Computed values

CaLa2Ga3 (space group P4/mmm) (+2.4% uniaxial deformation along [001], cell otherwise fixed) was studied in r2SCAN, where its average DOS within approximately ±0.2 eV of the Fermi level equals 0.708 states/eV per atom, its elastic strain energy equals 3.492 meV per atom and its uniaxial stress σ (positive in tension) equals 1.628 GPa.

Within HSE06, InBiSe4 (space group P2/c) (remark: doubtful) is found to have a theoretical minimum direct band gap of 0.587 eV.

Within MACE-MPA-0 (machine-learned potential), NiCu3In2 (space group P-3m1) (biaxial ε∥ = +2.4%, (10-10) plane) is found to have an elastic strain energy of 5.134 meV per atom and a mean in-plane stress σ∥ (positive = tensile) of 2.408 GPa.

Within AM05, NbCoGa2 (space group P4/mmm) (uniaxial [100] strain of -3%) is found to have an average DOS within approximately ±0.2 eV of the Fermi level of 0.544 states/eV per atom, an average vF of 3.702 10⁵ m/s, a degree of spin polarisation around EF of 12.98 % and a maximum local spin moment of 0.313 μB.

Cs2Li4Br5Cl (space group I-42m) was studied in HSE06+BSE, where its Eb (lowest direct exciton) equals 0.744 eV, its energy of the lowest optically active exciton equals 5.079 eV and its n_BSE(589 nm) equals 1.836.

Within TASK, GeSb4STe6 (space group P-3m1) is found to have a hole conductivity effective mass (directional harmonic mean) of 0.090 m₀.

HfZr2Se6 (space group P-31m) was studied in r2SCAN+D3(BJ), where its unit-cell parameter a equals 6.536 Å, its c-axis lattice parameter equals 6.185 Å, its density equals 6.058 g/cm3, its ⟨dNN⟩ equals 2.672 Å and its average distance d_avg from Se to the 3 nearest atoms equals 2.682 Å.

Within rev-vdW-DF2, Zr3AgZn2 (space group P4/mmm) (remark: doubtful: it includes the strain energy of another functional's geometry) is found to have an enthalpy of formation of -0.21 eV/atom.